hexagonal GaN, Li_Ga-Ge_Ga complex, lowest formation energy configuration for each q by DD-r²SCAN (remark: its two charges lie on unlike sites or axes; not checked against measurements) → transition level above valence band (+1/0) 0.52 eV, pressure coefficient of the transition level's height above the valence band (+1/0) -10 meV/GPa, pressure coefficient of the transition level's depth below the conduction band (+1/0) 47 meV/GPa
HfZrO₄ (P2₁), Re_Hf, ordered alloy by DD-RSH-CAM (remark: spin-orbit coupling matters here, and is left out; less sure for a partly filled d or f shell) → transition level above valence band (+1/0) 3.32 eV, transition level below conduction band (+1/0) 3.40 eV, transition level above valence band (0/-1) 5.10 eV, transition level below conduction band (0/-1) 1.62 eV, transition level above valence band (-1/-3) 5.52 eV, transition level below conduction band (-1/-3) 1.20 eV
2H-AlN, S_N-S_N complex, lowest formation energy configuration for each q by DFT-HSE06 (remark: the pair may not be bound; its two charges lie on unlike sites or axes; not checked against measurements) → transition level above valence band (+1/0) 5.03 eV, pressure coefficient of the transition level's height above the valence band (+1/0) 10 meV/GPa, pressure coefficient of the transition level's depth below the conduction band (+1/0) 34 meV/GPa
WO3 (P21/c), Sr on W's site by DD-RSH-CAM → transition level above valence band (-2/-4) 2.59 eV, transition level below conduction band (-2/-4) 1.27 eV
cubic BAs (F-43m), Zn on B's site, in its lowest form at each charge by DD-r²SCAN (remark: not checked against measurements) → transition level above valence band (0/-1) 0.08 eV, pressure coefficient of the transition level's height above the valence band (0/-1) -1 meV/GPa, pressure coefficient of the transition level's depth below the conduction band (0/-1) -6 meV/GPa
cubic MgZn₇Se₈ (F4̄3m), Fe_Zn, ordered-alloy host, Wyckoff position 24g, coordinated by 4 Se atoms (mean bond length 2.46 Å) by r²SCAN with HSE06 band edges (remark: less sure for a partly filled d or f shell; the host's gap may be too narrow; this method missed its lab check) → transition level above valence band (+1/0) 0.83 eV, transition level below conduction band (+1/0) 1.67 eV
diamond cubic Si (Fd-3m), Zn on Si's site next to interstitial F, net spin 2 μB at charge +1 and 1 μB at charge 0 by DD-r²SCAN (remark: the spin is unsure) → transition level above valence band (+1/0) 0.03 eV, transition level below conduction band (+1/0) 1.12 eV
monoclinic YAl₃N₄ (Cm), Si_N, chemically ordered alloy, 2a site, 4 Al neighbors, mean bond length 2.02 Å by DD-RSH-CAM (remark: a lower state may be missing; this method missed its lab check) → transition level above valence band (+4/+3) 2.14 eV, transition level below conduction band (+4/+3) 2.12 eV